Calculated properties

formula & symmetry & case & functional & computed band-gap energy [eV] \\
\hline
LiScC & F-43m & -1% uniaxial strain along [111] & mTASK & 1.59 \\